Simulation summary

1. gaseous SnH2(OSiMe3), name: dihydrido(trimethylsiloxo)tin: ωB97M-V//ωB97X-D3(BJ) (remark: not checked against measurements) adiabatic EA 2.35 eV
2. gaseous SiF3(OEt), name: ethoxytrifluorosilane: CCSD(T)//ωB97X-D3(BJ) (remark: not checked against measurements; the ion is at best metastable; a dipole-bound anion wouldn't show in this basis) adiabatic EA -0.85 eV
3. gaseous Al(CH2Ph)Cl2, name: (benzyl)dichloroaluminium: B2GP-PLYP-D3(BJ)//ωB97X-D3(BJ) (remark: not checked against measurements) adiabatic EA 1.03 eV, vertical photodetachment energy of the anion 2.17 eV
4. gaseous WCl4(AsH3), name: (arsine)tetrachlorotungsten: ωB97M-V//ωB97X-D3(BJ) (remark: not checked against measurements) adiabatic EA 2.27 eV
5. gaseous AlEtCl2, name: dichloro(ethyl)aluminium: ωB97M-V//ωB97X-D3(BJ) (remark: not checked against measurements) adiabatic EA 0.72 eV, vertical photodetachment energy of the anion 1.79 eV
6. gaseous HfMe4, name: tetramethylhafnium: CCSD(T)//ωB97X-D3(BJ) (remark: not checked against measurements; the ion is at best metastable) adiabatic EA -0.19 eV, vertical photodetachment energy of the anion 0.57 eV
7. gaseous Al(tBu)Cl2, name: (tert-butyl)dichloroaluminium: CCSD(T)//ωB97X-D3(BJ) (remark: not checked against measurements) adiabatic EA 1.00 eV, vertical photodetachment energy of the anion 1.99 eV
8. gaseous ZnEt(NH3), name: ammine(ethyl)zinc: ωB97M-V//ωB97X-D3(BJ) (remark: not checked against measurements) adiabatic electron affinity for forming the anion as weakly bound fragments 0.76 eV
9. gaseous Ga(OSiH3), name: (siloxo)gallium: ωB97M-V//ωB97X-D3(BJ) (remark: not checked against measurements; more diffuse functions might bind the anion more; the ion is at best metastable) adiabatic EA -0.08 eV, vertical photodetachment energy of the anion 0.10 eV
10. gaseous Bi(NH2)3, name: triamidobismuth: ωB97M-V//ωB97X-D3(BJ) (remark: not checked against measurements; the ion is at best metastable; a dipole-bound anion wouldn't show in this basis) adiabatic EA -0.04 eV
11. gaseous WSCl, name: chlorosulfidotungsten: CCSD(T)//ωB97X-D3(BJ) (remark: not checked against measurements; a ground state's spin is unsure) adiabatic EA 2.12 eV, vertical photodetachment energy of the anion 2.16 eV
12. gaseous BCl2(OSiH3), name: dichloro(siloxy)borane: PBE0-D3(BJ)//ωB97X-D3(BJ) (remark: not checked against measurements; the ion is at best metastable) adiabatic EA 0.12 eV, vertical photodetachment energy of the anion 1.78 eV
13. gaseous Zn(NHMe)2, name: bis(methylamido)zinc: r2SCAN-D4//ωB97X-D3(BJ) (remark: not checked against measurements; the ion is at best metastable) adiabatic EA -0.09 eV, vertical photodetachment energy of the anion 0.95 eV
14. gaseous SbH2Et, name: ethyldihydridoantimony: B2GP-PLYP-D3(BJ)//ωB97X-D3(BJ) (remark: not checked against measurements; the ion is at best metastable) adiabatic EA -0.76 eV, vertical photodetachment energy of the anion 0.25 eV
15. gaseous MoH, name: molybdenum monohydride: PBE0-D3(BJ)//ωB97X-D3(BJ) (remark: not checked against measurements; a ground state's spin is unsure) adiabatic EA 0.35 eV, vertical photodetachment energy of the anion 0.36 eV
16. gaseous GaCl2(NHtBu), name: (tert-butylamido)dichlorogallium: r2SCAN-D4//ωB97X-D3(BJ) (remark: not checked against measurements) adiabatic EA 1.28 eV, vertical photodetachment energy of the anion 2.69 eV
17. gaseous Ni(OAc), name: (acetato)nickel: PBE0-D3(BJ)//ωB97X-D3(BJ) (remark: not checked against measurements; a ground state's spin is unsure) adiabatic EA 0.84 eV, vertical photodetachment energy of the anion 1.33 eV
18. gaseous Co(CO)2(NO)(NCMe), name: (acetonitrile)dicarbonyl(nitrosyl)cobalt: B2GP-PLYP-D3(BJ)//ωB97X-D3(BJ) (remark: not checked against measurements; the ion is at best metastable) adiabatic EA -0.44 eV, vertical photodetachment energy of the anion 0.31 eV
19. gaseous C6H6NO (SMILES Nc1ccc([O])cc1): ωB97M-V//ωB97X-D3(BJ) (remark: not checked against measurements) adiabatic EA 1.66 eV
20. gaseous SiEt2Cl2, name: dichlorodiethylsilane: PBE0-D3(BJ)//ωB97X-D3(BJ) (remark: this method's mean absolute error is over its lab check's limit; the ion is at best metastable) adiabatic EA -0.01 eV
21. gaseous OCH3, name: methoxy radical: B2GP-PLYP-D3(BJ)//ωB97X-D3(BJ) adiabatic EA 1.50 eV
22. gaseous Rh(MeCp)(C4H6), name: (butadiene)(methylcyclopentadienyl)rhodium: r2SCAN-D4//ωB97X-D3(BJ) (remark: not checked against measurements; the ion is at best metastable) adiabatic electron affinity (AEA) for forming the rearranged anion -0.27 eV, vertical detachment energy of the rearranged anion 1.50 eV
23. gaseous BCl2(OH), name: dichloro(hydroxy)borane: B2GP-PLYP-D3(BJ)//ωB97X-D3(BJ) (remark: not checked against measurements; the ion is at best metastable) adiabatic EA -0.31 eV, vertical photodetachment energy of the anion 1.17 eV
24. gaseous PhOMe, name: anisole: B2GP-PLYP-D3(BJ)//ωB97X-D3(BJ) (remark: not checked against measurements; the ion is at best metastable) adiabatic electron affinity for forming the anion as weakly bound fragments -0.32 eV
25. gaseous TaO(OMe)3, name: trimethoxooxotantalum: r2SCAN-D4//ωB97X-D3(BJ) (remark: not checked against measurements; the ion is at best metastable) adiabatic EA -0.22 eV, vertical photodetachment energy of the anion 1.33 eV
26. gaseous SeCl3, name: selenium trichloride: ωB97M-V//ωB97X-D3(BJ) adiabatic EA 3.98 eV
27. gaseous PCl(OtBu), name: (tert-butoxo)chlorophosphorus: ωB97M-V//ωB97X-D3(BJ) (remark: not checked against measurements) adiabatic EA 1.10 eV
28. gaseous AlH2(iBu), name: dihydrido(isobutyl)aluminium: PBE0-D3(BJ)//ωB97X-D3(BJ) (remark: not checked against measurements) adiabatic EA 0.34 eV, vertical photodetachment energy of the anion 0.98 eV
29. gaseous AlMe(CH2Ph), name: (benzyl)(methyl)aluminium: ωB97M-V//ωB97X-D3(BJ) (remark: not checked against measurements) adiabatic EA 1.25 eV
30. gaseous Hf(NEtMe)4, name: tetrakis(ethylmethylamido)hafnium (TEMAH): PBE0-D3(BJ)//ωB97X-D3(BJ) (remark: not checked against measurements; more diffuse functions might bind the anion more; the ion is at best metastable) adiabatic EA -0.66 eV, vertical photodetachment energy of the anion 0.27 eV
31. gaseous IrH2, name: iridium dihydride: CCSD(T)//ωB97X-D3(BJ) (remark: not checked against measurements; a ground state's spin is unsure) adiabatic EA 1.07 eV, vertical photodetachment energy of the anion 1.06 eV
32. gaseous MgCp(NHMe), name: (cyclopentadienyl)(methylamido)magnesium: r2SCAN-D4//ωB97X-D3(BJ) (remark: not checked against measurements; the ion is at best metastable) adiabatic EA 0.13 eV, vertical photodetachment energy of the anion 0.70 eV